crystal  space group  system  functional  remark  result
amorphous Si3N4 with 4.3 NH2 and 4.3 NH per nm²  -  reaction AcOH → OAc* + H* (by O-H scission, opening one of the surface's Si-N bonds; AcOH = acetic acid), 1.16 nm² cell  ωB97M-V//r2SCAN+rVV10  r2SCAN+rVV10 missed its lab check on barriers; its edge-sharing tetrahedra may be unusually reactive; one patch of a glass that a learned potential made; the slab has a lower form  activation barrier (from the adsorbed state) 0.42 eV; transition-state energy (relative to the separated reactants) -0.52 eV
a-SiC:H with 42 at.% H (modeled as Si$_{40}$C$_{44}$H$_{60}$)  -  reaction Si-C + H2 → Si-H + H-C of one molecule with one Si-C bond, for cleavage of one typical Si–C bond of length 1.89 Å, Si center bound to 4 C, departing C bound to 2 H and 2 Si, angles at C of 105°, 107° and 115° to the bond  PBE0-D3(BJ) on r2SCAN+rVV10 geometries  not checked against measurements; the glass is a bond-switching model  energy of the molecule beside the bond before it reacts (relative to the free gas and the empty glass) -0.08 eV
o-hafnia  Pca2$_1$, no. 29  H at an interstitial site (H$_\text{i}$), ground-state configuration in each charge state  DD-r2SCAN  not checked against measurements  relaxation volume (charge -1, Fermi level at the valence band top) 3.3 Å³; relaxation volume (charge -1, Fermi level at the conduction band bottom) 1.5 Å³; slope of the formation energy with tensile biaxial strain in the (001) plane (charge -1, Fermi level at the valence band top) -28 meV/%; slope of the formation energy with tensile strain under uniaxial stress along [100] (charge -1, Fermi level at the valence band top) 38 meV/%
gas-phase protolysis Nb((CH3)3CN)(N(CH3)2)3 + HCOOH → Nb((CH3)3CN)(N(CH3)2)2(HCOO) + HN(CH3)2  -  -  ωB97X-D3(BJ)  -  reaction entropy at 298 K and 1 bar -0.6 J/(mol K); zero-point contribution to the reaction enthalpy 5.0 kJ/mol
amorphous WO3 with 4.1 OH per nm² (a model of tungsten's native oxide)  -  reaction O-H* + MoCl5 → O-MoCl4* + HCl at a full inhibitor layer of (dimethylamino)trimethylsilane (bound by SiMe3(NMe2) + H* → SiC3H9* + C2H7N; 2.7 per nm²), less one molecule per cell,, 1.46 nm² cell, gas at 10 Pa  transition-state theory on optB88-vdW//r2SCAN+rVV10  not checked against measurements; a product has no bond to the surface, and might desorb; a surface atom is drawn up, over an unknown barrier; may be too low, as electrons probably enter the slab's coarsely sampled conduction band; one patch of a glass that a learned potential made; with estimated vibrations  Arrhenius activation energy of desorption of the gaseous product (400 °C) 0.31 eV; log10 of the rate constant of desorption of the gaseous product in s⁻¹ (400 °C) 12.4
B at the (221)[1$\bar{1}$0] Σ9 STGB of fcc Ir  -  interstitial solute, areal density 4.51 nm⁻²  r²SCAN  -  shortest B-Ir distance 2.11 Å; Bader charge of the B solute 0.36 e; expansion normal to the boundary, relative to the clean one 0.15 Å
gas-phase silylation SiH2Cl2 + SiH2Cl2 → SiH2ClSiHCl2 + HCl  -  -  PW6B95-D3(BJ)//ωB97X-D3(BJ)  not checked against measurements  activation enthalpy at 298 K (from separated reactants, singlet path) 231.5 kJ/mol
dissociation of COH* into OH* and C* on Si-terminated C49 TiSi$_2$(021) (lattice parameters a < c < b)  -  -  RPBE//rev-vdW-DF2  not checked against measurements  reaction energy (each species adsorbed separately) -1.73 eV
gas-phase reaction OsO3 → OsO2 + O  -  -  r2SCAN-D4//PBE0-D3(BJ)  not checked against measurements  bond dissociation enthalpy at 298 K 613.4 kJ/mol
CHNH adsorbed on Al-terminated θ-CuAl2(001)  -  -  optB88-vdW//rev-vdW-DF2  the same calculation in rev-vdW-DF2 missed its lab check  formation energy (against CH4(g), NH3(g) and H2(g)) 0.71 eV
one P atom filling a single Si vacancy in the top atomic layer of the Si-terminated (10$\bar{1}$2) facet of TaSi$_2$  -  -  BEEF-vdW on rescaled rev-vdW-DF2 geometries  the same calculation in rev-vdW-DF2 missed its lab check on pure metals  substitution energy (P taken from gaseous PH3 minus 3/2 H2, Si returned to solid Si) -0.98 eV; segregation energy (from the like site 4.2 Å deep, negative if this site is favored) -0.77 eV
In-Ga-Zn oxide (amorphous, 4:1:1 metal atomic ratio)  -  O atom (bonded to 2 In, 1 Ga and 1 Zn; 3.58 Å from the defect) at interstitial H (charge +1; as a hydroxyl; nearest metals In at 2.4 Å, In at 2.8 Å, In at 2.8 Å, In at 2.9 Å and Ga at 3.0 Å)  LAK on r2SCAN geometries  such values missed their lab check; a learned potential made the glass  quadrupole coupling C_Q of ¹⁷O -2.29 MHz
H$_2$SO$_4$-induced Si–O bond scission in Si(CH$_3$)$_3$–OSiH$_3$ (low-k OSG cluster model) in water  -  with 3 extra waters treated explicitly, 1 mol L⁻¹ preassembled etchant, direct pathway involving no adduct  ωB97M-V/C-PCM//B3LYP-D4  this method missed its lab check  Gibbs energy of the reactant complex relative to the separated reactants (25 °C) 27.1 kJ/mol; Gibbs energy of the transition state relative to the separated reactants (Si-O forms, Si-O breaks and 2 H transfers, 25 °C) 85.3 kJ/mol; Gibbs energy of the product complex relative to the separated reactants (25 °C) 26.5 kJ/mol
Ir$_3$Zr$_5$  P6$_3$/mcm, no. 193  crystal structure from r2SCAN  HSE  -  product ρλ of resistivity and mean free path (constant mean free path, along a) 27.2 ×10⁻¹⁶ Ω m²; product ρλ of resistivity and mean free path (constant mean free path, along c) 12.0 ×10⁻¹⁶ Ω m²; product ρλ of resistivity and mean free path (constant mean free path, from the conductivity's mean over directions) 19.1 ×10⁻¹⁶ Ω m²
SiMe3(NHSiMe3) adsorbed on amorphous Al2O3 with 7.2 F per nm²  -  adsorbed without dissociation, 0.45/nm²  r2SCAN+rVV10  one small patch, and a learned potential made the glass; the surface is metastable, as it has a lower form; a bond of the surface opens  deformation energy of the surface 1.32 eV; deformation energy of the adsorbate 0.66 eV; interaction energy of the deformed adsorbate and surface -3.70 eV; nonlocal dispersion term of the adsorption energy -0.56 eV
amorphous form of In$_2$O$_3$  -  quenched sample no. 1, free of defects  HSE06 ΔSCF on r2SCAN geometries  such values missed their lab check; a learned potential made the glass  change in the mean binding-energy difference O 1s less In 3d (relative to crystalline In2O3) -0.13 eV